First-principles data

formula & symmetry & theory & atomic volume [Å³/atom] \\
\hline
Ag1 In4 Ni6 Pd1 & Pmm2 & SevenNet-0 (machine-learned potential) & 16.7 \\